Calculated properties

Formula; System; Theory; Nearest-neighbor Mg-Ru distance (shortest) [Å]; Shortest Mg-Mg contact [Å]; Mg solute Bader net charge [e]; GB expansion along the plane normal, referenced to the clean GB [Å]
Mg-doped (10-11)[1-210] symmetric tilt grain boundary in hcp Ru; substitutional (Ru replaced), solute loading 7.6 atoms per nm²; DFT-r2SCAN; 2.58; 2.70; 1.58; 0.19